First-principles data

| Crystal | Space group | Case | Functional | Calculated band gap Eg [eV] |
|---|---|---|---|---|
| orthorhombic C3GeSi3Sn | Amm2 | - | r2SCAN+SOC | 0.00 |
| trigonal Cu2KNaTe2(11-20) surface | P-3m1 | 6.6 Å film | HSE | 2.43 |